Simulation summary

Hf2Ta3WC6 (P-3m1, no. 164)
functional: SevenNet-l3i5 (machine-learned potential)
bulk modulus: 305 GPa

Hf3Mg2 (R-3m, no. 166)
functional: PBEsol
bulk modulus: 84 GPa

IrCuAl6 (P4/mmm, no. 123)
functional: PBEsol
bulk modulus: 132 GPa

Sc2TiGaO (P4/mmm, no. 123)
functional: PBEsol
bulk modulus: 127 GPa

AlPSSe3 (P1)
functional: PBEsol
bulk modulus: 22 GPa

Mg3HfZrTiN6 (C2, no. 5)
functional: PBEsol
bulk modulus: 196 GPa

PdIn2 (P4/mmm, no. 123)
functional: PBEsol
bulk modulus: 81 GPa

ScAg2In4 (P4/mmm, no. 123)
functional: PBEsol
bulk modulus: 75 GPa

Nb2NiAl8 (P4/mmm)
functional: MACE-MPA-0 (machine-learned potential)
bulk modulus: 129 GPa

AlGaN2 (Pmn21, no. 31)
functional: r²SCAN
bulk modulus: 204 GPa

CaLaPTe (R3m, no. 160)
functional: r²SCAN
bulk modulus: 54 GPa

Sc2Co2MnCuGe4 (C222, no. 21)
functional: MACE-MPA-0 (machine-learned potential)
bulk modulus: 113 GPa

Cs2SrMgBr6 (Fm-3m, no. 225)
functional: MACE-MPA-0 (machine-learned potential)
bulk modulus: 20 GPa

VSnS2Se2 (P-3m1, no. 164)
functional: r²SCAN+D3(BJ)
bulk modulus: 36 GPa

AgCuZnPbSe4 (I-4, no. 82)
functional: PET-OMat-S (machine-learned potential)
bulk modulus: 48 GPa

Sc6IrRu3Tl2 (I4mm, no. 107)
functional: PBEsol
bulk modulus: 115 GPa

IrGa2 (Fm-3m, no. 225)
functional: PBEsol
bulk modulus: 152 GPa

Mg2TiCu (I4/mmm, no. 139)
functional: PET-OMat-S (machine-learned potential)
bulk modulus: 67 GPa

Sc2InAlN4 (Cm)
functional: PET-OMat-S (machine-learned potential)
bulk modulus: 192 GPa

Nb2MoSi6 (C222)
functional: r²SCAN
bulk modulus: 195 GPa

CoSnSi (F-43m, no. 216)
functional: PET-OMAD-S (machine-learned potential)
bulk modulus: 138 GPa

Ga4BP5 (I-4, no. 82)
functional: PET-MAD-S 1.6 (machine-learned potential)
bulk modulus: 91 GPa

Pt9AlGa2 (P-3m1, no. 164)
functional: PBEsol
bulk modulus: 250 GPa

Y2TeS (R3m, no. 160)
functional: PET-OMat-S (machine-learned potential)
bulk modulus: 73 GPa